| compound | symmetry | theory | remark | K/G | longitudinal sound velocity [km/s] | sound velocity vT (shear mode) [km/s] | mean sound velocity vm [km/s] | Debye temperature TD [K] | minimum lattice thermal conductivity κ_min [W/m-K] |
|---|---|---|---|---|---|---|---|---|---|
| ZrTi2GaN | P4/mmm | r²SCAN | metallic, and in good metals electrons carry most of the heat | 2.20 | 6.58 | 3.50 | 3.91 | 472 | 1.2 |
| Ba6Pt2As | C2/m | r2SCAN+rVV10 | metallic, and in good metals electrons carry most of the heat | 2.23 | 2.07 | 1.10 | 1.23 | 101 | 0.18 |
| hexagonal Ho(OH)3 | - | r²SCAN | - | 2.34 | 4.76 | 2.48 | 2.78 | 407 | 1.3 |
| Ta5Si3B | P63/mcm | r²SCAN | metallic, and in good metals electrons carry most of the heat | 1.61 | 5.82 | 3.39 | 3.76 | 459 | 1.2 |
| MnTa2Se6 | C2/m | r2SCAN+rVV10 | metallic, and in good metals electrons carry most of the heat | 1.47 | 3.09 | 1.85 | 2.04 | 217 | 0.48 |
| La2CoPtC | P4/mmm | r²SCAN | metallic, and in good metals electrons carry most of the heat | 2.66 | 4.14 | 2.07 | 2.32 | 253 | 0.62 |
| C7H7Ag2BrO8S | P-1 | r2SCAN+rVV10 | - | 3.18 | 3.52 | 1.66 | 1.87 | 248 | 0.76 |
| Ca2Pt6Si | C2/m | r²SCAN | metallic, and in good metals electrons carry most of the heat | 2.77 | 4.19 | 2.07 | 2.32 | 266 | 0.68 |
| SnV4S8 | F-43m | r²SCAN | - | 1.56 | 5.38 | 3.16 | 3.50 | 390 | 0.91 |
| Sc4Pd2Cu | R-3m | r²SCAN | metallic, and in good metals electrons carry most of the heat | 3.30 | 4.81 | 2.24 | 2.52 | 279 | 0.71 |
| ScAuGa5 | P4/mmm | r²SCAN | metallic, and in good metals electrons carry most of the heat | 4.49 | 3.76 | 1.56 | 1.76 | 200 | 0.56 |
| TiNiIrAl | F-43m | r²SCAN | - | 2.39 | 5.73 | 2.97 | 3.32 | 416 | 1.1 |
| TaNbVMo | Imm2 | r²SCAN | metallic, and in good metals electrons carry most of the heat | 3.59 | 4.94 | 2.23 | 2.51 | 295 | 0.81 |
| Ti3AuO | Cmcm | r²SCAN | metallic, and in good metals electrons carry most of the heat | 2.21 | 5.80 | 3.08 | 3.44 | 425 | 1.1 |
| KCe(SO4)2·H2O | P21/c | r2SCAN+U | - | 2.03 | 4.20 | 2.29 | 2.55 | 322 | 0.88 |
| Nb6NiGa | Pm-3 | r²SCAN | metallic, and in good metals electrons carry most of the heat | 2.27 | 5.82 | 3.06 | 3.42 | 398 | 1.0 |
| Hf4S | P2/c | r²SCAN | metallic, and in good metals electrons carry most of the heat | 1.88 | 4.22 | 2.35 | 2.62 | 282 | 0.65 |
| Ta2PtS7 | C2/m | r2SCAN+rVV10 | - | 1.50 | 3.31 | 1.97 | 2.18 | 240 | 0.55 |
| MgV2Pt9 | P4/mmm | r²SCAN | metallic, and in good metals electrons carry most of the heat | 2.24 | 4.66 | 2.47 | 2.76 | 334 | 0.88 |
| Mg2RuIrSn4 | Amm2 | r²SCAN | metallic, and in good metals electrons carry most of the heat | 2.38 | 4.36 | 2.26 | 2.53 | 276 | 0.66 |
| Cr2SnGeO8 | C2/m | r2SCAN+U | - | 1.88 | 8.08 | 4.51 | 5.02 | 690 | 2.0 |
| CaAg | Pnma | r²SCAN | metallic, and in good metals electrons carry most of the heat | 2.37 | 3.64 | 1.89 | 2.11 | 210 | 0.46 |
| Ba6PdP | C2/m | r2SCAN+rVV10 | metallic, and in good metals electrons carry most of the heat | 1.67 | 2.37 | 1.37 | 1.52 | 121 | 0.20 |
| YAgInSn | Pmmm | r²SCAN | metallic, and in good metals electrons carry most of the heat | 1.87 | 3.95 | 2.21 | 2.46 | 256 | 0.57 |